Computed values

CdB2O4 (P63) | a learned potential, on a structure that the potential relaxed and DFT didn't | MLIP-relaxed volume (no DFT relaxation) 8.59 Å3/atom | ΔEf with both energy and relaxation from an ML potential instead of DFT -2.376 eV per atom | MLIP energy above competing phases (MLIP-relaxed structure, no DFT relaxation) -7 meV per atom
ZrPS (P4/nmm) | a learned potential, on a structure that the potential relaxed and DFT didn't | MLIP-relaxed volume (no DFT relaxation) 16.54 Å3/atom | ΔEf with both energy and relaxation from an ML potential instead of DFT -1.441 eV per atom | MLIP energy above competing phases (MLIP-relaxed structure, no DFT relaxation) 39 meV per atom